DFT results

Q: What does r²SCAN give for In2AlN3 [#36]?
A: The formation energy is -0.60 eV/atom.